Computed values

Crystal & Symmetry & Case & Theory & Remark & Result \\
\hline
fluorinated β-Ga2O3(010), with 11.6 F per nm² & - & ligand transfer F* + CH3OH → OCH3* + HF, which hands OCH3 to a top Ga atom (originally bonded to 3 F and 2 O), 1.37 nm² cell & transition-state theory on RPBE//r²SCAN+rVV10 & r2SCAN+rVV10 missed its lab check on barriers; the surface is metastable, as it has a lower form & log10 of the rate constant of crossing the barrier in s⁻¹ (from the adsorbed state, 150 °C) 0.6; log10 of the rate constant of crossing the barrier in s⁻¹ (from the adsorbed state, 250 °C) 3.1; log10 of the rate constant of crossing the barrier in s⁻¹ (from the adsorbed state, 350 °C) 4.7 \\
Sn at the coincidence interface of Cu(111) with Mo(110) & - & substituting on the most compressed Cu site, one solute atom per 1.11 nm², matched at 10:8 surface cells, rotated by 5.3°, Mo strained by 0.3% and -1.7% & DFT-r2SCAN & not checked against measurements; an idealized interface, with no sites tried inside the Mo & segregation energy from a substitutional site in bulk Cu (negative if bound) 0.02 eV \\
gas-phase dissociative electron attachment e⁻ + Te(NH2)(NEt2) → Te(NEt2) + NH2⁻ & - & - & B2GP-PLYP-D3(BJ)//ωB97X-D3(BJ) & not checked against measurements & thermochemical threshold energy at 0 K 1.46 eV \\
gas-phase reaction LaCp2(SiH3) → LaCp2 + SiH3 & - & - & a collision-limit estimate on PBE0-D3(BJ) & not checked against measurements & log10 of an upper bound on the high-pressure rate constant in s⁻¹ (200 °C) -9.0; log10 of an upper bound on the high-pressure rate constant in s⁻¹ (300 °C) -4.2; log10 of an upper bound on the high-pressure rate constant in s⁻¹ (400 °C) -0.9 \\
the aqueous cleavage of the Si-O bond of Si(CH=CH2)(CH3)2-OSiH3 (a cluster model of a silylated oxide or low-k film) by water (helped by H3PO4) & - & 3 further explicit waters, etchant at 1 mol/L, associative path & r²SCAN-D4/SMD//B3LYP-D4 & this method missed its lab check & Gibbs energy barrier at 25 °C (largest rise from the reactants or any minimum reached first) 105.6 kJ/mol; log10 of the Eyring rate per bond in s⁻¹ (25 °C, 1 mol/L of etchant) -5.7 \\
transition state for N penetration into the W(110) surface & - & 10.5×10¹⁴ N atoms/cm² adlayer (6 per cell), weakest-bound atom, others on the surface, between most stable sites at ≤ 2.15 Å and 2.15–4.3 Å depth & rev-vdW-DF2 & - & height of N above the clean surface's top atoms -2.61 Å; distance from N to the nearest W 1.95 Å; distance from N to the nearest other N of the layer 3.99 Å; Bader charge of N -1.41 e \\
WC & P6̄m2, #187 & migration of the Br interstitial, ground state Br_C with the C atom pushed out, fast direction lying in (001), p(HBr) = p(H₂) = 1 bar, infinite dilution, compound formation suppressed & RPBE + harmonic transition-state theory on rescaled r²SCAN geometries and vibrations & not checked against measurements; the small cell strains the interstitial, raising its energy; the small cell strains the saddle, raising its energy; one saddle of the network is mostly a move of host atoms, with an assumed prefactor; a lower path may have been missed & log10 of the permeability in atoms/(m s) (100 °C) -217.5; log10 of the permeability in atoms/(m s) (400 °C) -113.2; log10 of the permeability in atoms/(m s) (800 °C) -64.7 \\
zinc-blende GaAs & F-43m & C on As's site next to Ga on As's site, in its lowest form at each charge & DFT-HSE06 & the spin is unsure & change in formation energy at a hydrostatic volume change of -1.5% (charge -1, Fermi level at the valence band top) -134 meV; change in formation energy at a hydrostatic volume change of +1.5% (charge -1, Fermi level at the valence band top) 120 meV; change in formation energy at -2% biaxial strain in the (001) plane in the most favourable orientation (charge -1, Fermi level at the valence band top) -410 meV; change in formation energy at +2% biaxial strain in the (001) plane in the most favourable orientation (charge -1, Fermi level at the valence band top) -61 meV; change in formation energy at -1% strain under uniaxial stress along [110] in the most favourable orientation (charge -1, Fermi level at the valence band top) -168 meV; change in formation energy at +1% strain under uniaxial stress along [110] in the most favourable orientation (charge -1, Fermi level at the valence band top) -9 meV \\
non-crystalline In–Ga–Zn oxide with [In]:[Ga]:[Zn] = 1:4:1 & - & O atom (bonded to 3 Ga and 1 Zn; 2.82 Å from the defect) at an O vacancy holding two H (charge 0; as two H on metals; the missing O was bonded to 1 In, 1 Ga and 1 Zn; nearest metals Zn at 2.1 Å, Ga at 2.2 Å, In at 2.6 Å, Ga at 2.8 Å and Zn at 3.1 Å) & LAK on r²SCAN geometries & such values missed their lab check; a learned potential made the glass & quadrupole coupling C_Q of ¹⁷O 2.11 MHz \\
surface reaction N(CH₃)₂(a) → CH₃NCH₂(a) + H(a) on the Al termination of Al₃Ta(110) in the presence of 17.2 preadsorbed Al atoms per nm² & - & surface cell area 1.4 nm² & r²SCAN+rVV10//rev-vdW-DF2 & the same calculation in rev-vdW-DF2 missed its lab check on clean surfaces' barriers; the surface itself rearranges; the barrier may be too high, as the path starts above the reactants' lowest state; the saddle has no imaginary mode on a rigid slab & reverse activation barrier from the separately adsorbed products 1.11 eV \\
reaction HCOOH* → CHOH* + O* on Ru(0001) precovered with 2.9 TMM per nm² & - & 1.02 nm² cell, tmm: trimethylenemethane & rev-vdW-DF2 & this method missed its lab check on clean surfaces' barriers; the barrier may be too high, as the path starts above the reactants' lowest state & activation barrier from the adsorbed reactant 1.09 eV; energy of the transition state relative to the gas-phase reactant 0.57 eV; energy of the transition state less that on the clean surface, both relative to the gas 0.82 eV \\
amorphous SiO2 with one OH group to six Si (modelled as Si36O75H6) & - & reaction Si-OH + H2S → Si-SH + H2O of one molecule with one Si-OH bond, at one 1.61 Å bond picked as typical, with the attacked Si bonded to 4 O, and the leaving O to 1 H and 1 Si at an angle of 120° to the bond & PBE0-D3(BJ) on r²SCAN+rVV10 geometries & the glass is a bond-switching model & calculated gap of the cell at Γ (before the molecule comes) 8.18 eV; calculated gap of the cell at Γ (with the molecule beside it, before it reacts) 6.60 eV; calculated gap of the cell at Γ (at the transition state) 7.04 eV; calculated gap of the cell at Γ (in the product) 6.62 eV \\